GeSe₂ (amorphous), reaction Ge-Se + HBr → Ge-Br + H-Se of one molecule with one Ge-Se bond, one site picked for a low TS, d(Ge–Se) = 2.39 Å, CN(attacked Ge) = 4 Se, CN(leaving Se) = 2 Ge, θ(Ge–Se–Ge) = 103°, pre-reactive complex by r2SCAN+rVV10 (remark: a learned potential made the glass) => Ge–Se distance (attacked atom to leaving atom) 2.41 Å, d(Ge–Br) between the attacked atom and the Br from the molecule 3.61 Å, Br–H distance (Br from the molecule, H the transferred atom) 1.46 Å, distance d(Se–H) between the leaving and transferred atoms 2.28 Å